Simulation summary

Sc2Cu4AlGa5 (Cmmm) by DFT-PBEsol (remark: doubtful: the cell and its end members may not have kept one structure) => excess enthalpy over a mechanical mixture of P6/mmm ScCu<sub>2</sub>Al<sub>3</sub> and P6/mmm ScCu<sub>2</sub>Ga<sub>3</sub> -7.979 meV atom⁻¹